First-principles data

Compound; Symmetry; Theory; Drude plasma frequency [eV]; RMS Fermi velocity [×10⁵ m/s]; Product of electrical resistivity ρ and carrier mean free path λ [×10⁻¹⁶ Ω m²]; Minimum plasma frequency [eV]; ħω_p (max) [eV]; ρλ along the most favorable axis [×10⁻¹⁶ Ω m²]
Cu6AuGe2; #189; r²SCAN; 5.78; 7.94; 12.4; 5.63; 6.07; 10.5
Ba4RhAu; P21/c; r²SCAN; 1.76; 3.69; 60.6; 1.68; 1.80; 57.1
Li4NbO4; #87; r²SCAN; 3.17; 11.6; 56.4; 0.08; 5.49; 18.8
Hg3SnH4; #2; r²SCAN; 5.47; 12.8; 22.1; 4.78; 6.36; 17.0
Cs2AgSnCl6; #139; r2SCAN+rVV10; 2.33; 6.77; 61.9; 2.32; 2.34; 61.6
CaMg11Zn; #12; r²SCAN; 4.81; 7.32; 16.6; 4.53; 5.31; 14.5
Mg2TiNbN4; #10; r²SCAN; 4.09; 5.04; 15.6; 2.85; 4.84; 11.6
W3BC; #63; r²SCAN; 4.93; 5.37; 11.4; 4.09; 6.18; 7.17
trigonal BaSi2; -; r²SCAN; 3.46; 6.47; 27.8; 2.94; 3.69; 25.4
BaPdPtAl2; #129; r²SCAN; 4.57; 5.52; 13.7; 3.10; 5.15; 10.5
Ag4FeF8; #12; r2SCAN+U; 0.96; 1.79; 101; 0.84; 1.03; 87.3
TiMn2Pt8; #12; r²SCAN; 2.17; 1.94; 23.3; 2.09; 2.22; 20.8
Li4Au2InAl; #115; r²SCAN; 7.12; 10.3; 10.3; 6.97; 7.19; 10.1
Sc5AgGa4; #123; r²SCAN; 2.83; 3.02; 22.7; 1.80; 3.23; 17.6
NaSn2As2; #166; r2SCAN+rVV10; 2.74; 4.84; 33.9; 1.97; 3.06; 28.4
Pd3SnTe; Pmmn; r2SCAN+rVV10; 4.52; 5.93; 16.7; 1.97; 5.39; 11.8